Simulation summary

| Formula | Space group | System | Method | Remark | E_form [eV atom⁻¹] | lab value |
|---|---|---|---|---|---|---|
| ordered PbSe₀.₈Te₀.₂ | R-3m | - | PET-OMat-S (machine-learned potential) | - | -0.53 | - |
| NaLiAg₂Cl₄ | Pmm2 | - | WC | doubtful: it includes the strain energy of another functional's geometry | -1.12 | - |
| InGa₂AlP₄ | Cm | - | DFT-r2SCAN | - | -0.51 | - |
| Cs₅Rb₆NaO₁₂ | Pmm2 | - | DFT-PBEsol | - | -1.08 | - |
| ordered As₂Se₁.₅S₁.₅ | - | two-dimensional (2D) nanosheet | DFT-r2SCAN | doubtful: it includes the strain energy of another functional's geometry | -0.13 | - |
| MnP-type nickel monosilicide | - | - | DFT-r2SCAN | doubtful: it includes the strain energy of another functional's geometry | -0.47 | formation enthalpy = -89.6 kJ/mol (298 K) |
| TaNb₃C₂N₂ | Pmm2 | - | DFT-PBEsol | - | -0.83 | - |
| SrLaGe₄ | P6/mmm | - | DFT (LDA) | - | -0.59 | - |